Gallium incorporated on the silicon sublattice neighboring a hydrogen interstitial defect in alpha-quartz SiO₂ (space group P3₂21, no. 154) (charge +1, spin 1/2, about C1 symmetry, nucleus: O with 2 Si at 1.59 to 1.64 Å, 2.53 Å from the atom with the most spin) was studied in DFT-HSE06 (remark: HSE06, which gave the structure, may spread the hole too far), where its net p-electron spin within the atom's projector augmented-wave sphere equals 0.074 electrons. Antimony incorporated on the aluminum sublattice in α-Al₂O₃ (space group R3̄c, no. 167) (charge -1, spin 1/2, about C3 symmetry, nucleus: O with 3 Al at 1.81 to 1.92 Å and 1 Sb at 2.08 Å, 2.08 Å from the atom with the most spin, mean of 3 alike) was studied in DFT-HSE06, where its net p-electron spin within the atom's projector augmented-wave sphere equals 0.008 electrons. Arsenic incorporated on the hafnium sublattice in monoclinic HfO₂ (charge -2, spin 1/2, about C1 symmetry, nucleus: O with 3 Hf at 2.04 to 2.14 Å, 3.31 Å from the atom with the most spin) was studied in DFT-HSE06 (remark: this charge is never the stable one), where its net p-electron spin within the atom's projector augmented-wave sphere equals 0.013 electrons. Within DFT-HSE06, germanium incorporated on the nitrogen sublattice in wurtzite GaN (charge 0, spin 1/2, about C1 symmetry, nucleus: N with 4 Ga at 1.93 to 1.97 Å, 3.27 Å from the atom with the most spin) is found to have a net p-electron spin within the atom's projector augmented-wave sphere of 0.049 electrons. Within DFT-HSE06, carbon incorporated on the silicon sublattice neighboring carbon incorporated on the silicon sublattice in beta-Si₃N₄ (charge +1, spin 1/2, about Cs symmetry, nucleus: N with 1 C at 1.46 Å and 1 Si at 1.79 Å, with the most spin) is found to have a net p-electron spin within the atom's projector augmented-wave sphere of 0.538 electrons. Within DFT-HSE06, nitrogen incorporated on the oxygen sublattice neighboring an oxygen vacancy in ZnGaInO₄ (space group P2/m, no. 10) (Ga and Zn ordered in rows, charge 0, spin 1/2, on the O site with 2 Ga and 2 Zn at a mean 1.99 Å and the O site with 2 Ga and 2 Zn at a mean 2.03 Å, about C1 symmetry, nucleus: O with 2 Ga at 1.88 to 2.07 Å and 2 Zn at 2.02 to 2.04 Å, 2.07 Å from the atom with the most spin) (remark: this charge is never the stable one) is found to have a net p-electron spin within the atom's projector augmented-wave sphere of 0.044 electrons. Within DFT-HSE06, Al on Ti's site next to a vacancy of O in rutile TiO2 (space group P42/mnm) (charge +2, spin 1/2, about C1 symmetry, nucleus: O with 2 Ti at 1.89 to 2.07 Å and 1 Al at 1.90 Å, 2.57 Å from the atom with the most spin) is found to have a net p-electron spin within the atom's projector augmented-wave sphere of 0.034 electrons.